Formula  System  Theory  Remark  Island binding energy per atom with respect to well-separated adatoms (> 0 if bound) [eV]  Formation energy per atom relative to the bulk metal [eV]  Binding energy per atom relative to free atoms (positive = bound) [eV]  Splitting energy into 3-atom + 2-atom adsorbed clusters [eV]
5-atom silver nucleus on clean TiN(111) (Ti-terminated)  lowest-energy geometry found, no chemical reaction with the support  r2SCAN+rVV10  this method missed its lab check; the program warned about an electronic state; the slab's magnetism may be an artefact  0.18  -0.24  3.41  0.30